First-principles data

ωB97M-V//r2SCAN+rVV10 predicts that butanal adsorbed on OH-terminated amorphous HfO2 (6.7 OH nm⁻²) (lateral cell area: 1.19 nm²) (remark: not checked against measurements; one patch of a glass that a learned potential made) has a molecular E_ads, negative for exothermic adsorption of -1.28 eV.
HSE06-D3(BJ)//r2SCAN+rVV10 predicts that H2 adsorbed on Cu2O(100) with 5.6 bridging OH per nm² (a model of copper's native oxide), carrying the product of O-H* + Ru(PhEt)(Et-chd) → O-Ru(PhEt)(Et-chd·H)* (lateral cell area: 1.43 nm²) (remark: not checked against measurements) has a molecular E_ads, negative for exothermic adsorption of -0.13 eV.
rev-vdW-DF2//r2SCAN+rVV10 gives Mo(CO)6 adsorbed on amorphous Si2N2O with 1.7 NH2, 3.4 OH and 3.4 NH per nm² (1.18 nm² cell) (remark: not checked against measurements; one patch of a glass that a learned potential made; the slab has a lower form) a molecular E_ads, negative for exothermic adsorption of -0.49 eV.
HSE06-D3(BJ)//r2SCAN+rVV10 gives Hf(NO3)4 adsorbed on OH-terminated amorphous TiO2 (4.1 OH nm⁻²) (lateral cell area: 1.46 nm²) (remark: not checked against measurements; one patch of a glass that a learned potential made) a molecular E_ads, negative for exothermic adsorption of -1.73 eV.
HSE06-D3(BJ)//r2SCAN+rVV10 predicts that tetrakis(dimethylamido)hafnium adsorbed on a full inhibitor layer of butylphosphonic acid (bound by BuPO3H2 + H* → PC4H10O3* + H2; 5.1 per nm²) on Si(100) (2×1) reconstructed surface with every dimer atom capped by one H (lateral cell area: 1.18 nm²) (remark: not checked against measurements) has a molecular E_ads, negative for exothermic adsorption of -0.67 eV.
rev-vdW-DF2//r2SCAN+rVV10 gives H2 adsorbed on a full inhibitor layer of benzenethiol (bound by PhSH → C6H5* + S* + ½ H2; 2.0 per nm²) on clean Mo(110) (lateral cell area: 1.54 nm²) (remark: r2SCAN+rVV10 missed its lab check on layers' densities and losses) a molecular E_ads, negative for exothermic adsorption of -0.08 eV.
rev-vdW-DF2//r2SCAN+rVV10 predicts that bis(cyclopentadienyl)ruthenium adsorbed on a full inhibitor layer of bis(dimethylamino)dimethylsilane (bound by SiMe2(NMe2)2 + H* → SiC4H12N* + C2H7N; 2.1 per nm²), less one molecule per cell, on OH-terminated amorphous SiO2 (4.1 OH nm⁻²) (lateral cell area: 1.45 nm²) (remark: not checked against measurements; one patch of a glass that a learned potential made; the reference layer relaxed to a lower form; the slab has a lower form) has a molecular E_ads, negative for exothermic adsorption of -0.63 eV.
r2SCAN+rVV10 predicts that tricarbonyl(trimethylenemethane)ruthenium adsorbed on a full inhibitor layer of butanethiol (bound by BuSH + OH* → C4H9S* + H2O; 3.0 per nm²), less one molecule per cell, on hydroxylated monoclinic ZrO2 (-111) surface with a bridging OH density of 4.5 nm⁻² (lateral cell area: 1.33 nm²) (remark: not checked against measurements) has a molecular E_ads, negative for exothermic adsorption of -0.96 eV.
optB88-vdW//r2SCAN+rVV10 gives dicarbonyl(methylcyclopentadienyl)(nitrosyl)molybdenum adsorbed on a full inhibitor layer of acetylacetone (enol) (bound by Hacac → C5H7O2* + ½ H2; 3.4 per nm²) on bare TiN(100) (1.78 nm² cell) (remark: not checked against measurements; its electronic state is in doubt) a molecular E_ads, negative for exothermic adsorption of -0.67 eV.
r2SCAN+rVV10 predicts that tetrakis(dimethylamido)hafnium adsorbed on a full inhibitor layer of 1-hexyne (bound by BuCCH → C6H9* + ½ H2; 6.1 per nm²) on bare Cu(111) (1.48 nm² cell) (remark: not checked against measurements) has a molecular E_ads, negative for exothermic adsorption of -0.47 eV.
optB88-vdW//r2SCAN+rVV10 predicts that phenol adsorbed on OH-terminated amorphous Al2O3 (7.2 OH nm⁻²) (lateral cell area: 1.11 nm²) (remark: not checked against measurements; includes a surface proton's move; one patch of a glass that a learned potential made; the slab has a lower form) has a molecular E_ads, negative for exothermic adsorption of -1.37 eV.
HSE06-D3(BJ)//r2SCAN+rVV10 predicts that (1-ethyl-1,4-cyclohexadiene)(ethylbenzene)ruthenium adsorbed on OH-terminated amorphous Ta2O5 (4.7 OH nm⁻²) (lateral cell area: 1.27 nm²) (remark: not checked against measurements; one patch of a glass that a learned potential made; the slab has a lower form) has a molecular E_ads, negative for exothermic adsorption of -1.70 eV.